Calculated properties

r²SCAN gives AcGe (Cmcm) a volume of 30.2 Å³ per atom.